When Hf$_2$S$_3$Se$_4$Sn$_2$Te [Pm] is calculated with revPBE (remark: doubtful: it includes the strain energy of another functional's geometry), the formation energy referenced to the Pm phases of Hf$_2$Sn$_2$S$_3$Se$_5$ and Hf$_2$Sn$_2$S$_3$Te$_5$ is -7.410 meV/atom.